Simulation summary

With PBEsol ΔSCF on r²SCAN+rVV10 geometries, we obtain for a surface O atom (bonded to Si, and to Zn of the adsorbate; 0.4 Å below the adsorbate-free surface's top heavy atom; one of 2 alike) beside the adsorbed product of the step O-H* + O-Zn(OH)* → (O)2Zn* + H2O (earlier: ZnMe2 binds at O-H and loses Me as CH4, then H2O replaces the grafted group's Me with OH, releasing CH4) on a-SiO2 functionalized with OH at 4.1 groups/nm² (surface coverage 0.69 nm⁻²) (remark: its lab check passed, but had no case like this; one small patch, and a learned potential made the glass; the surface is metastable, as it has a lower form; the product may have lower forms) a core-level O 1s binding energy (from the vacuum level of the adsorbate-free surface, calibrated to one measured line) of 536.99 eV and a core-level O 1s binding-energy shift (relative to the substrate's own line) of -1.17 eV.
Calculations on a surface O atom (bonded to H and 2 Ti; level with the adsorbate-free surface's top heavy atom) beside reacted hexafluoroacetylacetone (enol) (split into C5HF6O2 (on Ti) and H (on O)) on clean (110) face of TiO2 in the rutile structure (surface coverage 0.87 nm⁻²) with PBEsol ΔSCF on r²SCAN+rVV10 geometries (remark: its lab check passed, but had no case like this; other products may be lower) yield a core-level O 1s binding energy (from the vacuum level of the adsorbate-free surface, calibrated to one measured line) of 537.23 eV and a core-level O 1s binding-energy shift (relative to the substrate's own line) of 1.11 eV.
Calculations on an O atom (in O2; bonded to O, and to Ga of the surface; accepting an H bond from O; one of 2 alike) of reacted H2O2 (split into O2 (on Ga) and 2 × H (on O)) on bare β-Ga2O3(010) (coverage 0.73 per nm²) with HSE06 ΔSCF on r²SCAN+rVV10 geometries (remark: its lab check passed, but had no case like this; the surface is metastable, as it has a lower form; other products may be lower; less sure, as electrons probably drifted into a level that the hole pulls down) yield a core-level O 1s binding energy (from the vacuum level of the adsorbate-free surface, calibrated to one measured line) of 537.58 eV and a core-level O 1s binding-energy shift (relative to the substrate's own line) of 1.29 eV.
With PBEsol ΔSCF on r²SCAN+rVV10 geometries, we obtain for a surface O atom (bonded to H and Ge, and to Al of the adsorbate; level with the adsorbate-free surface's top heavy atom) beside the adsorbed product of the step O-H* + AlCl3 → O-AlCl2* + HCl on Ge(100)-2×1 surface saturated with H–Ge–Ge–OH dimers, all oriented the same way within a row (surface coverage 0.78 nm⁻²) (remark: its lab check passed, but had no case like this; the product may have lower forms) a core-level O 1s binding energy (from the vacuum level of the adsorbate-free surface, calibrated to one measured line) of 537.55 eV.
With PBEsol ΔSCF on r²SCAN+rVV10 geometries, we obtain for an O atom (bonded to P, and to 2 Mo of the surface) of intact adsorbed BuPO3H2 on uncovered (110) face of molybdenum (surface coverage 0.65 nm⁻²) (remark: its lab check passed, but had no case like this) a core-level O 1s binding energy (from the Fermi level, calibrated to one measured line) of 532.45 eV.
With HSE06 ΔSCF on r²SCAN+rVV10 geometries, we obtain for a surface O atom (bonded to H and Zn, and to Zn of the adsorbate; 0.6 Å above the adsorbate-free surface's top heavy atom) beside the adsorbed product of the step O-ZnEt* + N2O → O-Zn(OEt)* + N2 (earlier: ZnEt2 binds at O-H and loses Et as C2H6) on hydroxylated wurtzite ZnO(0001), with 5.6 bridging OH per nm² (coverage 0.92 per nm²) (remark: its lab check passed, but had no case like this; the slab has an unscreened polarization field; the slab's own field lowers the top's lines by roughly 0.2 eV against the substrate's; the product may have lower forms) a core-level O 1s binding energy (from the vacuum level of the adsorbate-free surface, calibrated to one measured line) of 534.81 eV and a core-level O 1s binding-energy shift (relative to the substrate's own line) of 1.69 eV.
With PBEsol ΔSCF on r²SCAN+rVV10 geometries, we obtain for a surface O atom (bonded to Si, and to B of the adsorbate; 1.0 Å below the adsorbate-free surface's top heavy atom) beside intact adsorbed BCl3 on amorphous Si2N2O slab with 1.7 NH2/nm², 3.4 OH/nm² and 3.4 NH/nm² on its surface (surface coverage 0.85 nm⁻²) (remark: its lab check passed, but had no case like this; one small patch, and a learned potential made the glass; the surface is metastable, as it has a lower form; a bond of the surface opens) a core-level O 1s binding energy (from the vacuum level of the adsorbate-free surface, calibrated to one measured line) of 536.01 eV and a core-level O 1s binding-energy shift (relative to the substrate's own line) of -0.34 eV.
With r²SCAN ΔSCF on r²SCAN+rVV10 geometries, we obtain for an O atom (in C6H14O2Ti; bonded to C and Ti, and to Hf of the surface) of the adsorbed product of the step O-H* + O-Ti(OiPr)3* → (O)2Ti(OiPr)2* + iPrOH (earlier: Ti(OiPr)4 binds at O-H and loses OiPr as iPrOH) on hydroxylated m-HfO2(-111) slab with 2.3 singly coordinated and 2.3 bridge-bonded OH groups per nm² of surface (surface coverage 0.76 nm⁻²) (remark: its lab check passed, but had no case like this; the product may have lower forms) a core-level O 1s binding energy (from the vacuum level of the adsorbate-free surface, calibrated to one measured line) of 535.92 eV, a core-level O 1s binding-energy shift (relative to the substrate's own line) of 0.71 eV, an initial-state part of the O 1s shift (relative to the substrate's own line) of 0.27 eV and a final-state (screening) part of the O 1s shift (relative to the substrate's own line) of 0.44 eV.
Calculations on a surface O atom (bonded to 5 Mg, and to Al of the adsorbate; 0.3 Å above the adsorbate-free surface's top heavy atom) beside intact adsorbed AlMe2(OiPr) on bare MgO(100) (coverage 0.71 per nm²) with PBEsol ΔSCF on r²SCAN+rVV10 geometries (remark: its lab check passed, but had no case like this) yield a core-level O 1s binding energy (from the vacuum level of the adsorbate-free surface, calibrated to one measured line) of 534.95 eV and a core-level O 1s binding-energy shift (relative to the substrate's own line) of 0.91 eV.
Calculations on a surface O atom (bonded to Si, and to W of the adsorbate; accepting 2 H bonds from N; 0.1 Å below the adsorbate-free surface's top heavy atom) beside intact adsorbed WF6 on β-Si3N4(0001) termination carrying 6.0 OH + 6.0 NH per nm² (surface coverage 0.67 nm⁻²) with r²SCAN ΔSCF on r²SCAN+rVV10 geometries (remark: its lab check passed, but had no case like this; the surface is metastable, as it has a lower form; a bond of the surface opens) yield a core-level O 1s binding energy (from the vacuum level of the adsorbate-free surface, calibrated to one measured line) of 537.12 eV.
Calculations on a surface O atom (bonded to H and Zr; accepting an H bond from N; 0.4 Å above the adsorbate-free surface's top heavy atom) beside intact adsorbed BuNH2 on ZrO2(-111) (monoclinic, hydroxylated, bridging OH at 4.5 nm⁻²) (surface coverage 0.75 nm⁻²) with r²SCAN ΔSCF on r²SCAN+rVV10 geometries (remark: its lab check passed, but had no case like this; a bond of the surface opens) yield a core-level O 1s binding energy (from the vacuum level of the adsorbate-free surface, calibrated to one measured line) of 535.56 eV, a core-level O 1s binding-energy shift (relative to the substrate's own line) of 0.90 eV, an initial-state part of the O 1s shift (relative to the substrate's own line) of -0.16 eV and a final-state (screening) part of the O 1s shift (relative to the substrate's own line) of 1.06 eV.
With r²SCAN ΔSCF on r²SCAN+rVV10 geometries, we obtain for a surface O atom (bonded to O and 3 Al; 3.6 Å below the adsorbate-free surface's top heavy atom) beside reacted F2 (split into 2 × F (on Al)) on non-crystalline Al2O3 carrying 7.2 fluorine atoms per nm² of surface (surface coverage 0.90 nm⁻²) (remark: its lab check passed, but had no case like this; one small patch, and a learned potential made the glass; the surface is metastable, as it has a lower form; other products may be lower; less sure, as electrons probably drifted into a level that the hole pulls down) a core-level O 1s binding energy (from the vacuum level of the adsorbate-free surface, calibrated to one measured line) of 539.28 eV, a core-level O 1s binding-energy shift (relative to the substrate's own line) of 1.56 eV and a final-state (screening) part of the O 1s shift (relative to the substrate's own line) of -0.63 eV.
Calculations on an O atom (bonded to 4 Hf at 2.11 to 2.32 Å; 2.5 Å from the defect's centre; 3.5 Å into the amorphous HfO2 from the electrode's outer plane) at H on O's site (1.3 Å outside the electrode's outer plane) in a stack of amorphous HfO2 layer between (110)-oriented tungsten electrodes with an additional 6.2 oxygen atoms per square nanometre with r²SCAN ΔSCF (remark: atoms' shifts narrowly missed their lab check; one small model of the interface; the stack has a lower, rebuilt form; the oxide's binding energies are probably too high) yield a core-level O 1s binding energy (from the Fermi level, calibrated to one measured line) of 531.24 eV.
Calculations on a surface O atom (bonded to O and 3 La; 2.6 Å below the adsorbate-free surface's top heavy atom) beside reacted Cl2 (split into 2 × Cl (on La)) on hydroxyl-terminated hexagonal La2O3(0001) with a surface OH density of 10.0 nm⁻² (surface coverage 0.83 nm⁻²) with r²SCAN ΔSCF on r²SCAN+rVV10 geometries (remark: its lab check passed, but had no case like this; one of several forms of this termination; the surface is metastable, as it has a lower form; other products may be lower; a little less sure, as it converged slowly) yield a core-level O 1s binding energy (from the vacuum level of the adsorbate-free surface, calibrated to one measured line) of 534.86 eV.
Calculations on an O atom (in C5HF6O2; bonded to C, and to 2 Y of the surface) of reacted hexafluoroacetylacetone (enol) (split into C5HF6O2 (on Y) and H (on O)) on clean Y2O3(111) (bixbyite, space group Ia-3) (surface coverage 0.52 nm⁻²) with r²SCAN ΔSCF on r²SCAN+rVV10 geometries (remark: its lab check passed, but had no case like this; other products may be lower; less sure, as electrons probably drifted into a level that the hole pulls down) yield a core-level O 1s binding energy (from the vacuum level of the adsorbate-free surface, calibrated to one measured line) of 537.43 eV, a core-level O 1s binding-energy shift (relative to the substrate's own line) of 3.62 eV and a final-state (screening) part of the O 1s shift (relative to the substrate's own line) of 0.60 eV.
With PBEsol ΔSCF on r²SCAN+rVV10 geometries, we obtain for a surface O atom (bonded to Ga and In; 1.2 Å below the adsorbate-free surface's top heavy atom) beside the adsorbed product of the step O-H* + O-AlMe(OiPr)* → (O)2Al(OiPr)* + CH4 (earlier: AlMe2(OiPr) monomer binds at O-H and loses Me as CH4) on a-InGaZnO4 functionalized with OH at 6.9 groups/nm² (surface coverage 0.86 nm⁻²) (remark: its lab check passed, but had no case like this; one small patch, and a learned potential made the glass; the surface is metastable, as it has a lower form; the product may have lower forms) a core-level O 1s binding energy (from the vacuum level of the adsorbate-free surface, calibrated to one measured line) of 534.10 eV and a core-level O 1s binding-energy shift (relative to the substrate's own line) of -0.55 eV.
Calculations on an O atom (bonded to 2 H, and to Cu of the surface) of intact adsorbed H2O on uncovered (100) face of copper (surface coverage 0.99 nm⁻²) with PBEsol ΔSCF on r²SCAN+rVV10 geometries yield a core-level O 1s binding energy (from the Fermi level, calibrated to one measured line) of 533.24 eV.
With r²SCAN ΔSCF on r²SCAN+rVV10 geometries, we obtain for an O atom (bonded to H, and to Si of the surface) of intact adsorbed OH on Si(100)-(2×1) with two H atoms per dimer, one at each end (surface coverage 0.85 nm⁻²) (remark: its lab check passed, but had no case like this; a bond of the surface opens) a core-level O 1s binding energy (from the vacuum level of the adsorbate-free surface, calibrated to one measured line) of 536.84 eV.
Calculations on an added O atom (bonded to 6 Ti at 2.15 to 2.48 Å; 4.4 Å into the electrode from the electrode's outer plane) at O on N's site (4.4 Å into the electrode from the electrode's outer plane) in a stack of monoclinic HfO2(010) sandwiched between TiN(001) electrodes with an excess of 7.5 O atoms/nm² with LAK ΔSCF on r²SCAN geometries (remark: atoms' shifts narrowly missed their lab check; one small model of the interface) yield a core-level O 1s binding energy (from the Fermi level, calibrated to one measured line) of 530.85 eV.
Calculations on an O atom (bonded to C, and to 2 Co of the surface) of intact adsorbed tricarbonyl(1,3-cyclohexadiene)ruthenium on bare Co(0001) (coverage 1.19 per nm²) with RPBE ΔSCF on r²SCAN+rVV10 geometries (remark: its lab check passed, but had no case like this) yield a core-level O 1s binding energy (from the Fermi level, calibrated to one measured line) of 531.48 eV.